DFT results

formula, system, functional, "min. d(Ta–Ta), intracluster [Å]", distance to the nearest surface Ru atom [Å], total Bader charge of the cluster [e], sum of the Hirshfeld spin moments of the cluster atoms [Bohr magnetons], cluster–substrate binding energy excluding the relaxation of the detached cluster (positive = bound) [eV]
tantalum cluster (n = 4) on a bare RuAl(110) substrate, most stable three-dimensional or standing geometry, PBEsol, 2.57, 2.48, 0.71, 0.0, 12.42